{"formula": "SnAuPdY", "sg": "F-43m", "xc": "r2SCAN", "DOS at the Fermi level [per eV per atom]": 0.34}
{"formula": "TcVSe4", "sg": "Cm", "xc": "r2SCAN+rVV10", "DOS at the Fermi level [per eV per atom]": 0.35}
{"formula": "PdTbAs", "sg": "Pnma", "xc": "r2SCAN", "DOS at the Fermi level [per eV per atom]": 0.016}
{"formula": "V3S4", "sg": "P6_3/m", "xc": "r2SCAN", "DOS at the Fermi level [per eV per atom]": 0.15}
{"formula": "GaZn2Ca8", "sg": "Cm", "xc": "r2SCAN", "DOS at the Fermi level [per eV per atom]": 0.68}
{"formula": "ZnHf6N3", "sg": "P21/m", "xc": "r2SCAN", "DOS at the Fermi level [per eV per atom]": 0.44}
{"formula": "Pd8Cu2Sn", "sg": "C2/m", "xc": "r2SCAN", "DOS at the Fermi level [per eV per atom]": 0.61}
{"formula": "Zr3Sc5", "sg": "Pmm2", "xc": "r2SCAN", "DOS at the Fermi level [per eV per atom]": 0.94}
{"formula": "Al3AuPd5", "sg": "P6_3/mcm", "xc": "r2SCAN", "DOS at the Fermi level [per eV per atom]": 0.32}
{"formula": "FeCeCsSe3", "sg": "Cmcm", "xc": "r2SCAN+rVV10", "DOS at the Fermi level [per eV per atom]": 0.19}
{"formula": "YPd4In2Ga", "sg": "R-3m", "xc": "r2SCAN", "DOS at the Fermi level [per eV per atom]": 0.41}
{"formula": "AuPd3Sr2", "sg": "R-3m", "xc": "r2SCAN", "DOS at the Fermi level [per eV per atom]": 0.40}
{"formula": "IrNbTa2", "sg": "P4_2/mmc", "xc": "r2SCAN", "DOS at the Fermi level [per eV per atom]": 0.38}
{"formula": "Mn8WZr3", "sg": "P1", "xc": "r2SCAN", "DOS at the Fermi level [per eV per atom]": 0.65}
{"formula": "Pd4Pt2In", "sg": "C2/m", "xc": "r2SCAN", "DOS at the Fermi level [per eV per atom]": 0.81}
{"formula": "Ga4Ag2La3", "sg": "C2/m", "xc": "r2SCAN", "DOS at the Fermi level [per eV per atom]": 0.54}